HfO2 (Pca21), W on Hf's site, charge -3, spin 1/2, about C1 symmetry, nucleus: Hf with 7 O at 2.05 to 2.25 Å, 3.62 Å from the atom with the most spin | r2SCAN on HSE06 geometries (remark: the electron may be partly the host's own) | N↑ − N↓ in the atom's Voronoi cell: 0.008 electrons